Simulation summary

| Compound | System | Theory | Remark | Standard reduction potential on the SHE scale [V] |
|---|---|---|---|---|
| the aqueous half-reaction [WO2F(OH)2(H2O)]⁻ + H⁺ + e⁻ ⇌ [WOF(OH)3]⁻ + H2O | - | ωB97M-V/SMD//B3LYP-D4 with no outer waters | this method missed its lab check; the method's mean absolute error on like measurements is 0.49 V | -0.37 |
| the aqueous half-reaction [VOF3(OH)(H2O)]⁻ + e⁻ ⇌ [VOF3(OH)]²⁻ + H2O | - | r²SCAN-D4/SMD//B3LYP-D4 with 12 explicit outer waters | the method's mean absolute error on like measurements is 0.30 V | 0.26 |
| aqueous half-reaction [Ru(NH3)3(H2O)4]⁴⁺ + e⁻ ⇌ [Ru(NH3)3(H2O)3]³⁺ + H2O | - | ωB97M-V/C-PCM//B3LYP-D4 with no outer waters and a literature proton hydration energy | the same calculation in ωB97M-V/SMD missed its lab check | 3.83 |
| 2H⁺/2e⁻ reduction of [GeCl(OH)4]⁻ to [GeCl(OH)2]⁻ and 2 H2O in water | - | PBE0-D3(BJ)/SMD//B3LYP-D4 with no outer waters | the same calculation in ωB97M-V/SMD missed its lab check; the method's mean absolute error on like measurements is 0.38 V | -0.11 |
| aqueous reduction reaction [TeOF5(OH)]²⁻ + 2 H⁺ + 2 e⁻ ⟶ [TeF5(OH)]²⁻ + H2O | - | ωB97M-V/SMD//B3LYP-D4 with 12 explicit outer waters plus a DLPNO-CCSD(T) correction found without them | the method's mean absolute error on like measurements is 0.08 V | 1.29 |
| reduction [WOCl(OH)3(H2O)]⁻ + e⁻ → [WCl(OH)5]²⁻ in water | - | ωB97M-V/SMD//B3LYP-D4 with no outer waters and a literature proton hydration energy | this method missed its lab check; the method's mean absolute error on like measurements is 0.49 V | -1.39 |
| 2H⁺/2e⁻ reduction of [GeF2(OH)3]⁻ to [GeF2(OH)]⁻ and 2 H2O in water | - | ωB97M-V/SMD//B3LYP-D4 with 12 explicit outer waters | the method's mean absolute error on like measurements is 0.19 V | -0.21 |
| the aqueous half-reaction [As(C2O4)(OH)4]⁻ + 2 e⁻ ⇌ [AsO2(C2O4)]³⁻ + 2 H2O | ligand, in any protonation state: oxalate | ωB97M-V/SMD//B3LYP-D4 with no outer waters and a literature proton hydration energy | this method missed its lab check; the method's mean absolute error on like measurements is 0.49 V | -0.36 |